Compound	Space group	Theory	Volume [Å^3/atom]
Co2Sb2O5	C2/c, No. 15	r2SCAN+U+rVV10	17.6
TaV2C2	C2	r²SCAN	11.1